Computed values

## BeZn2Te3 in Imm2
DD-r²SCANH results
calculated bandgap: 3.07 eV